With r²SCAN on r²SCAN+rVV10 geometries, we obtain for a surface Ga atom (bonded to 5 O; 4.4 Å below the adsorbate-free surface's top heavy atom) beside intact adsorbed SiHCl3 on amorphous InGaZnO4 with 6.9 OH per nm² (coverage 0.86 per nm²) (remark: one small patch, and a learned potential made the glass; the surface is metastable, as it has a lower form; at best metastable, as a reacted form is lower; a bond of the surface opens) an atoms-in-molecules (AIM) charge on Ga in the ground state of 1.92 e and a final-state Bader charge of Ga, including the core-hole charge of 2.31 e.